Simulation summary

Q: What does the study of adsorption in HSE06+D4 (starting from r2SCAN+U's structures) give for a (010)-oriented orthorhombic GaAs3O6 surface (Cmc21)?
A: The energy of adsorption of CO from the D4-corrected HSE06 hybrid functional is -0.18 eV.

Q: What does the study of adsorption in HSE06+D4 (starting from r2SCAN+rVV10's structures) give for a (10-14)-oriented rhombohedral PbLa2Te surface (R-3m) (slab: large)?
A: The energy of adsorption of CO from the D4-corrected HSE06 hybrid functional is -0.83 eV.